We ran DFT-r2SCAN on La2PdAg3Sn4 (P-4m2, #115) and found that its modulus of the palladium nuclear quadrupole coupling e²Qq/h is 22.2 MHz and its highest pure quadrupole resonance frequency of palladium is 6.67 MHz.
We ran DFT-r2SCAN on Nb4InAlC2 (P-6m2, #187) and found that its modulus of the aluminum nuclear quadrupole coupling e²Qq/h is 15.0 MHz, its highest pure quadrupole resonance frequency of aluminum is 4.50 MHz, its EFG Vzz (C) is 0.11 ×10²¹ V/m² and its EFG asymmetry parameter η at the C site is 0.00.
When KLiHg2F8 (P-1, #2) is calculated with DFT-r2SCAN, the modulus of the lithium nuclear quadrupole coupling e²Qq/h is 0.063 MHz and the highest pure quadrupole resonance frequency of lithium is 0.034 MHz.
We ran DFT-r2SCAN on BiAlGeO5 (Pbam, #55) and found that its modulus of the aluminum nuclear quadrupole coupling e²Qq/h is 2.61 MHz, its highest pure quadrupole resonance frequency of aluminum is 0.727 MHz, its EFG Vzz (Ge) is 3.12 ×10²¹ V/m², its EFG asymmetry parameter η at the Ge site is 0.46, its modulus of the germanium nuclear quadrupole coupling e²Qq/h is 14.8 MHz and its highest pure quadrupole resonance frequency of germanium is 2.42 MHz.
We ran r2SCAN+rVV10 on C14H6CrO6S (P-1, #2) and found that its modulus of the sulfur nuclear quadrupole coupling e²Qq/h is 26.3 MHz and its highest pure quadrupole resonance frequency of sulfur is 13.8 MHz.
When C15H14BrN (Cc, #9) is calculated with r2SCAN+rVV10, the modulus of the bromine nuclear quadrupole coupling e²Qq/h is 542 MHz and the highest pure quadrupole resonance frequency of bromine is 272 MHz.
We ran DFT-r2SCAN on Ba2LuOsO6 (Fm-3m, #225) and found that its modulus of the lutetium nuclear quadrupole coupling e²Qq/h is 49.4 MHz, its highest pure quadrupole resonance frequency of lutetium is 10.6 MHz, its EFG Vzz (O) is 5.53 ×10²¹ V/m², its EFG asymmetry parameter η at the O site is 0.04, its modulus of the oxygen nuclear quadrupole coupling e²Qq/h is 3.42 MHz and its highest pure quadrupole resonance frequency of oxygen is 1.03 MHz.
When C14H16N2OS (P2_1, #4) is calculated with r2SCAN+rVV10, the modulus of the sulfur nuclear quadrupole coupling e²Qq/h is 25.3 MHz and the highest pure quadrupole resonance frequency of sulfur is 13.0 MHz.